Ga2Al2Se3S (space group P3m1), at 4 GPa by HSE06@PBE => calculated VBM–CBM gap 1.4 eV
RuCo5Cu2 (space group Immm) by MACE-MPA-0 (machine-learned potential) => mean atomic volume 12 Å³/atom
Cr2NiSn3 (space group Cmmm, No. 65) by r2SCAN (remark: doubtful) => spin polarisation of the electronic states near the Fermi level 1.49 %
Cr4Fe2AlGa (space group Pmmn, No. 59), -3% biaxial strain in the (010) plane, other dimensions held by r2SCAN => N(E) within ~0.4 eV of E_F 0.661 states/eV per atom, average in-plane normal stress (+ tensile, − compressive) -20.72 GPa